{"compound": "ordered Cs0.5K0.5BaSb", "space_group": "P-6m2, no. 187", "method": "DFT-PBEsol", "energy of formation [eV/atom]": -0.81}
{"compound": "NbNi4Co", "space_group": "F-43m", "method": "DFT-r2SCAN", "density of states within about 0.2 eV of the Fermi level [states/eV per atom]": 0.553, "spin polarisation near the Fermi level [%]": -16.86, "shear modulus (Hill average) [GPa]": 118.2, "Young's modulus (Hill average) [GPa]": 301.3, "elastic constant C11 [GPa]": 352.9, "elastic constant C12 [GPa]": 156.9}